Formula; Space group; Theory; Remark; Formation energy [eV atom⁻¹]; lab value
Ni2Cu3Al5; P4/mmm; DFT (r2SCAN); -; -0.40; -
NiCoAl2; P4/mmm; SCAN; doubtful: it includes the strain energy of another functional's geometry; -0.72; -
TiAgAl₂; No. 123; DFT-PBEsol; -; -0.33; -
Pr2CrIr5C2; P4/mbm; DFT-PBE; -; 0.13; -
Mg₂SnSiP₄; No. 82; DFT-PBEsol; -; -0.35; -
ilmenite-type ZnSiO3; R-3; DFT (r2SCAN); -; -2.37; ZnSiO3 (phase not stated): formation enthalpy = -1260 kJ/mol, or -2.612 eV/atom (298 K)
Mn₂ZrPbO₆; No. 146; DFT-PBE; doubtful: it includes the strain energy of another functional's geometry; -1.94; -
GeSb₂SeTe₃; No. 160; vdW-DF; -; -0.18; -
InBAs₂; No. 160; DFT (LDA); -; 0.26; -
La₂RuAlO₆; No. 123; vdW-DF; doubtful: it includes the strain energy of another functional's geometry; -2.87; -
InB₂Sb₃; No. 44; DFT-PBE; -; 0.36; -
CoCuSbP; No. 156; DFT-PBE; -; -0.09; -